First-principles data

| crystal | symmetry | theory | result |
|---|---|---|---|
| CsH<sub>2</sub>Te | Cmcm, #63 | r2SCAN+rVV10 | field gradient Vzz (Cs) 6.01 ×10²¹ V/m²; field gradient's asymmetry (Cs) 0.72; quadrupole coupling size (Cs) 0.498 MHz; highest NQR line (Cs) 0.101 MHz; field gradient Vzz (H) 3.18 ×10²¹ V/m²; field gradient's asymmetry (H) 0.04 |
| ZrNb2Al2 | P4/mbm | DFT-r2SCAN | field gradient Vzz (Zr) 3.35 ×10²¹ V/m²; field gradient's asymmetry (Zr) 0.00; quadrupole coupling size (Zr) 14.3 MHz; highest NQR line (Zr) 4.28 MHz; field gradient Vzz (Nb) -7.41 ×10²¹ V/m²; field gradient's asymmetry (Nb) 0.37 |
| CuSbBO5 | C2/c | r2SCAN+U | field gradient Vzz (Cu) -15.5 ×10²¹ V/m²; field gradient's asymmetry (Cu) 0.87; quadrupole coupling size (Cu) 82.6 MHz; highest NQR line (Cu) 46.2 MHz; field gradient Vzz (Sb) -8.12 ×10²¹ V/m²; field gradient's asymmetry (Sb) 0.74 |
| Y<sub>5</sub>MgRu<sub>4</sub> | P4/mmm, #123 | DFT-r2SCAN | field gradient Vzz (Mg) -0.20 ×10²¹ V/m²; field gradient's asymmetry (Mg) 0.00; quadrupole coupling size (Mg) 0.980 MHz; highest NQR line (Mg) 0.294 MHz |
| CsNaPtP<sub>2</sub> | Cmcm, #63 | r2SCAN+rVV10 | field gradient Vzz (Cs) -7.43 ×10²¹ V/m²; field gradient's asymmetry (Cs) 0.51; quadrupole coupling size (Cs) 0.616 MHz; highest NQR line (Cs) 0.128 MHz; field gradient Vzz (Na) -0.90 ×10²¹ V/m²; field gradient's asymmetry (Na) 0.15 |
| SmMnB<sub>4</sub> | Pbam, #55 | DFT-r2SCAN | field gradient Vzz (Mn) 4.80 ×10²¹ V/m²; field gradient's asymmetry (Mn) 0.72; quadrupole coupling size (Mn) 38.3 MHz; highest NQR line (Mn) 10.6 MHz |
| AgSb<sub>2</sub> | P2<sub>1</sub>/c, #14 | r2SCAN+rVV10 | field gradient Vzz (Ag) -5.99 ×10²¹ V/m²; field gradient's asymmetry (Ag) 0.87 |
| Cs<sub>2</sub>BaI<sub>2</sub>Cl<sub>2</sub> | I4/mmm, #139 | r2SCAN+rVV10 | field gradient Vzz (Cs) -1.42 ×10²¹ V/m²; field gradient's asymmetry (Cs) 0.00; quadrupole coupling size (Cs) 0.118 MHz; highest NQR line (Cs) 0.025 MHz; field gradient Vzz (Ba) 5.45 ×10²¹ V/m²; field gradient's asymmetry (Ba) 0.00 |
| La<sub>2</sub>Co<sub>2</sub>In | Cmmm, #65 | DFT-r2SCAN | field gradient Vzz (La) -6.61 ×10²¹ V/m²; field gradient's asymmetry (La) 0.41; quadrupole coupling size (La) 32.9 MHz; highest NQR line (La) 6.93 MHz; field gradient Vzz (Co) -2.22 ×10²¹ V/m²; field gradient's asymmetry (Co) 0.41 |
| Ni<sub>5</sub>P<sub>2</sub> | Ibam, #72 | DFT-r2SCAN | field gradient Vzz (P) -3.56 ×10²¹ V/m²; field gradient's asymmetry (P) 0.23 |
| Mg<sub>3</sub>Ni<sub>8</sub>In | R3m, #160 | DFT-r2SCAN | field gradient Vzz (In) 1.11 ×10²¹ V/m²; field gradient's asymmetry (In) 0.00; quadrupole coupling size (In) 20.7 MHz; highest NQR line (In) 3.45 MHz |
| LiCuF<sub>2</sub> | R-3m, #166 | DFT-r2SCAN | field gradient Vzz (Li) -0.014 ×10²¹ V/m²; field gradient's asymmetry (Li) 0.00; quadrupole coupling size (Li) 0.014 MHz; highest NQR line (Li) 0.007 MHz; field gradient Vzz (Cu) -4.83 ×10²¹ V/m²; field gradient's asymmetry (Cu) 0.00 |
| Ca<sub>2</sub>Pt<sub>2</sub>Ag | C2/c, #15 | DFT-r2SCAN | field gradient Vzz (Ca) 2.37 ×10²¹ V/m²; field gradient's asymmetry (Ca) 0.52; quadrupole coupling size (Ca) 2.34 MHz; highest NQR line (Ca) 0.487 MHz; field gradient Vzz (Ag) -11.7 ×10²¹ V/m²; field gradient's asymmetry (Ag) 0.23 |
| Rb<sub>2</sub>TeS<sub>4</sub> | C2/m, #12 | r2SCAN+rVV10 | field gradient Vzz (S) 23.0 ×10²¹ V/m²; field gradient's asymmetry (S) 0.69; quadrupole coupling size (S) 38.6 MHz; highest NQR line (S) 20.8 MHz |
| Ti<sub>2</sub>NbSi<sub>6</sub> | C222, #21 | DFT-r2SCAN | field gradient Vzz (Ti) 1.34 ×10²¹ V/m²; field gradient's asymmetry (Ti) 0.72; quadrupole coupling size (Ti) 7.99 MHz; highest NQR line (Ti) 1.62 MHz; field gradient Vzz (Nb) -1.21 ×10²¹ V/m²; field gradient's asymmetry (Nb) 0.69 |
| PbAs2I8 | P-1 | r2SCAN+rVV10 | field gradient Vzz (Pb) 12.7 ×10²¹ V/m²; field gradient's asymmetry (Pb) 0.55; field gradient Vzz (As) -9.43 ×10²¹ V/m²; field gradient's asymmetry (As) 0.83; quadrupole coupling size (As) 70.9 MHz; highest NQR line (As) 39.3 MHz |
| Ca<sub>3</sub>Co<sub>2</sub>Ge<sub>4</sub> | C2/m, #12 | DFT-r2SCAN | field gradient Vzz (Co) 4.07 ×10²¹ V/m²; field gradient's asymmetry (Co) 0.81; quadrupole coupling size (Co) 41.3 MHz; highest NQR line (Co) 8.24 MHz |
| SrNiCuIn | R3m, #160 | DFT-r2SCAN | field gradient Vzz (Sr) -7.02 ×10²¹ V/m²; field gradient's asymmetry (Sr) 0.00; quadrupole coupling size (Sr) 51.8 MHz; highest NQR line (Sr) 8.63 MHz; field gradient Vzz (Ni) 4.01 ×10²¹ V/m²; field gradient's asymmetry (Ni) 0.00 |
| Ca<sub>3</sub>PdPt<sub>8</sub> | R-3m, #166 | DFT-r2SCAN | field gradient Vzz (Pd) -9.34 ×10²¹ V/m²; field gradient's asymmetry (Pd) 0.00; quadrupole coupling size (Pd) 149 MHz; highest NQR line (Pd) 44.7 MHz |
| ZrSn(PO<sub>4</sub>)<sub>2</sub> | C2/m, #12 | DFT-r2SCAN | field gradient Vzz (P) -3.06 ×10²¹ V/m²; field gradient's asymmetry (P) 0.01 |
| Zr3CoNiPdAl3 | P-6 | DFT-r2SCAN | field gradient Vzz (Zr) 3.94 ×10²¹ V/m²; field gradient's asymmetry (Zr) 0.16; quadrupole coupling size (Zr) 16.8 MHz; highest NQR line (Zr) 5.01 MHz; field gradient Vzz (Co) 7.94 ×10²¹ V/m²; field gradient's asymmetry (Co) 0.01 |
| ScIrIn | P-62m, #189 | DFT-r2SCAN | field gradient Vzz (Sc) -2.06 ×10²¹ V/m²; field gradient's asymmetry (Sc) 0.80; quadrupole coupling size (Sc) 11.0 MHz; highest NQR line (Sc) 2.19 MHz; field gradient Vzz (In) 10.0 ×10²¹ V/m²; field gradient's asymmetry (In) 0.64 |
| Ta2RhB2 | P4/mbm | DFT-r2SCAN | field gradient Vzz (Ta) 9.44 ×10²¹ V/m²; field gradient's asymmetry (Ta) 0.57; quadrupole coupling size (Ta) 724 MHz; highest NQR line (Ta) 150 MHz; field gradient Vzz (Rh) -9.05 ×10²¹ V/m²; field gradient's asymmetry (Rh) 0.00 |
| HfMn<sub>4</sub>Al<sub>8</sub> | I4/mmm, #139 | DFT-r2SCAN | field gradient Vzz (Hf) 10.9 ×10²¹ V/m²; field gradient's asymmetry (Hf) 0.00; quadrupole coupling size (Hf) 891 MHz; highest NQR line (Hf) 191 MHz; field gradient Vzz (Mn) -5.99 ×10²¹ V/m²; field gradient's asymmetry (Mn) 0.15 |
| RaGdCuSe3 | Cmcm, no. 63 | r2SCAN+rVV10 | field gradient Vzz (Ra) -5.24 ×10²¹ V/m²; field gradient's asymmetry (Ra) 0.58; field gradient Vzz (Gd) 3.14 ×10²¹ V/m²; field gradient's asymmetry (Gd) 0.70; quadrupole coupling size (Gd) 96.6 MHz; highest NQR line (Gd) 52.1 MHz |
| NH<sub>5</sub>VSe<sub>2</sub>O<sub>7</sub> | P2<sub>1</sub>/m, #11 | r2SCAN+U | field gradient Vzz (N) 0.71 ×10²¹ V/m²; field gradient's asymmetry (N) 0.82; quadrupole coupling size (N) 0.350 MHz; highest NQR line (N) 0.334 MHz; field gradient Vzz (V) 7.44 ×10²¹ V/m²; field gradient's asymmetry (V) 0.03 |
| YRh<sub>2</sub>In | P4/mmm, #123 | DFT-r2SCAN | field gradient Vzz (Y) -0.49 ×10²¹ V/m²; field gradient's asymmetry (Y) 0.00; field gradient Vzz (Rh) -2.75 ×10²¹ V/m²; field gradient's asymmetry (Rh) 0.00; field gradient Vzz (In) -4.80 ×10²¹ V/m²; field gradient's asymmetry (In) 0.00 |
| Rb<sub>2</sub>KHgF<sub>5</sub> | Immm, #71 | DFT-r2SCAN | field gradient Vzz (Rb) -5.99 ×10²¹ V/m²; field gradient's asymmetry (Rb) 0.02; quadrupole coupling size (Rb) 19.3 MHz; highest NQR line (Rb) 9.67 MHz; field gradient Vzz (K) 1.24 ×10²¹ V/m²; field gradient's asymmetry (K) 0.88 |
| NdRu2B2 | Fddd, no. 70 | DFT-r2SCAN | field gradient Vzz (Ru) 12.0 ×10²¹ V/m²; field gradient's asymmetry (Ru) 0.58; quadrupole coupling size (Ru) 133 MHz; highest NQR line (Ru) 37.8 MHz; field gradient Vzz (B) -1.13 ×10²¹ V/m²; field gradient's asymmetry (B) 0.70 |
| Ni<sub>12</sub>ZnSb<sub>3</sub> | P4/mmm, #123 | DFT-r2SCAN | field gradient Vzz (Zn) 1.03 ×10²¹ V/m²; field gradient's asymmetry (Zn) 0.00; quadrupole coupling size (Zn) 3.04 MHz; highest NQR line (Zn) 0.913 MHz |
| Cr<sub>2</sub>RhN | P-6m2, #187 | DFT-r2SCAN | field gradient Vzz (Cr) -1.81 ×10²¹ V/m²; field gradient's asymmetry (Cr) 0.15; quadrupole coupling size (Cr) 6.56 MHz; highest NQR line (Cr) 3.29 MHz; field gradient Vzz (Rh) -5.22 ×10²¹ V/m²; field gradient's asymmetry (Rh) 0.18 |
| Ta<sub>6</sub>NbRu<sub>3</sub> | P2<sub>1</sub>/m, #11 | DFT-r2SCAN | field gradient Vzz (Nb) 9.85 ×10²¹ V/m²; field gradient's asymmetry (Nb) 0.02; quadrupole coupling size (Nb) 76.2 MHz; highest NQR line (Nb) 12.7 MHz |